Simulation summary

WC predicts that Au2ZnSiS4 (I-4) has a conduction-band effective mass of 0.13 m₀.